Computed values

Q: What does HSE06 give for CsBa2AsBr2 [P-6m2] (-0.75% biaxial strain in the (0001) plane)?
A: The calculated bandgap energy is 1.50 eV.

Q: What does GLLB-SC give for dipotassium trisulfide [Cmc21]?
A: The calculated bandgap energy is 2.70 eV.

Q: What does PBEsol give for Na6GaAlF12 [R-3m]?
A: The effective mass of electrons is 0.58 m0.

Task: estimate the PBEsol result for Al5BN6 [P3m1] (at 10 GPa).
Answer: mean atomic volume 9.3 Å³ per atom

Q: What does PBE+D3(BJ) give for MgSnO2 [P4/nmm]?
A: The formation energy is -1.89 eV atom⁻¹.

Q: What does PBE give for AuLi2F3 [I4/mmm]?
A: The crystal density is 5.379 g cm⁻³, the average nearest-neighbour interatomic distance is 2.001 Å, the cell parameter a is 3.210 Å, the c is 16.04 Å and the ⟨dNN⟩ (Au site, 6-fold coordination) is 2.530 Å.

Q: What does PBEsol give for K2NaBiF6 [P4/mmm]?
A: The calculated minimum vertical band gap is 3.239 eV.

Task: estimate the PBE result for BiFe2AlO6 [R3] ((0001) in-plane biaxial strain of -1.6%).
Answer: mh* (harmonic average over directions) 1.702 m0, maximum atom-resolved spin moment 3.496 Bohr magnetons, strain-induced change in total energy 5.803 meV/atom and mean in-plane stress (negative in compression) -4.888 GPa